Simulation summary

GaP (R-3m)
functional: PBE
bulk modulus B$_{0}$: 66 GPa
expt.: GaP (zincblende, F-43m): bulk modulus 88.2 GPa (ultrasonic)

ThNi2 (Fd-3m)
functional: MACE-MPA-0 (machine-learned potential)
bulk modulus B$_{0}$: 108 GPa

Hf3 O8 Si1 (P-43m, #215), at the lattice parameters of Hf$_{3}$TiO$_{8}$
functional: PBE
bulk modulus B$_{0}$: 207 GPa

Al3 Cu1 (C2/m, #12)
functional: PBEsol
bulk modulus B$_{0}$: 100 GPa